First-principles data

When CaCrF5 [C2/c] is calculated with HSE06, the mean interatomic distance between chromium and its 6 nearest neighbouring atoms is 1.914 angstrom.
We ran r2SCAN on Ti2Cr2CuTe8 [Imm2] and found that its mean interatomic distance between chromium and its 6 nearest neighbouring atoms is 2.752 angstrom.